First-principles data

1. ZnLiCsCl$_{4}$ (P2$_{1}$/m, No. 11): r2SCAN+rVV10 ΔE$_{f}$ -1.91 eV/atom
2. Ga$_{4}$CuTi$_{5}$ (P4/mmm, No. 123): r2SCAN meta-GGA ΔE$_{f}$ -0.44 eV/atom
3. TlFr$_{5}$Br$_{6}$ (C2/m, No. 12): r2SCAN+rVV10 ΔE$_{f}$ -1.76 eV/atom
4. IrCo$_{2}$Y$_{5}$ (I4/mcm, No. 140): r2SCAN meta-GGA ΔE$_{f}$ -0.31 eV/atom
5. MgRu3Si2 (P4/mmm): r2SCAN meta-GGA ΔE$_{f}$ -0.50 eV/atom
6. C$_{12}$H$_{18}$Cd$_{3}$N$_{12}$O$_{2}$S$_{4}$ (P-1, No. 2): r2SCAN+rVV10 ΔE$_{f}$ -0.16 eV/atom
7. NbVAs (Pnma): r2SCAN meta-GGA ΔE$_{f}$ -0.64 eV/atom
8. OsRuNa$_{2}$O$_{6}$ (P2$_{1}$/c, No. 14): r2SCAN meta-GGA ΔE$_{f}$ -1.42 eV/atom
9. SnPdTi (P6$_{3}$/mmc, No. 194): r2SCAN meta-GGA ΔE$_{f}$ -0.54 eV/atom
10. BaTeS$_{2}$ (Imm2, No. 44): r2SCAN+rVV10 ΔE$_{f}$ -1.23 eV/atom
11. Ta$_{2}$MgPb$_{3}$O$_{9}$ (P-3m1, No. 164): r2SCAN meta-GGA ΔE$_{f}$ -2.39 eV/atom
12. Lu2O2ICl (C2/m): r2SCAN+rVV10 ΔE$_{f}$ -3.18 eV/atom
13. ScAm2TaO6 (P21/c): r2SCAN meta-GGA ΔE$_{f}$ -3.34 eV/atom
14. Cs2RbTiBr6 (Pmmn): r2SCAN+U+rVV10 ΔE$_{f}$ -1.81 eV/atom
15. SrFeCoP2 (I-4m2): r2SCAN meta-GGA ΔE$_{f}$ -0.80 eV/atom
16. UNa$_{2}$RbBr$_{6}$ (R3, No. 146): r2SCAN+U ΔE$_{f}$ -1.84 eV/atom